| compound | symmetry | method | cell length a [Å] | c-axis length [Å] | ρ_calc [g/cm3] | nearest-neighbor distance averaged over all atoms [Å] | shortest bond length from Pb to its first coordination sphere [Å] | distance from Pb to its farthest first-shell neighbor [Å] |
|---|---|---|---|---|---|---|---|---|
| Mn-Co-Pb-Ga compound MnCo3PbGa3 | R3 | DFT-PBEsol | 6.759 | 8.408 | 9.706 | 2.435 | 2.591 | 3.107 |